| crystal | case | theory | remark | log10 of the equilibrium fractional coverage by the intact molecule, ignoring reactions (250 °C) |
|---|---|---|---|---|
| pristine TiN(100) | tricarbonyl(2,3-dimethylbutadiene)ruthenium adsorbed on a full inhibitor layer of acetic acid (bound by AcOH → C2H3O2* + ½ H2; 5.6 per nm²), 1.78 nm² surface unit cell, gas-phase pressure of 10 Pa | transition-state theory on rev-vdW-DF2//r2SCAN+rVV10 | not checked against measurements; its electronic state is in doubt; with estimated vibrations | -12.5 |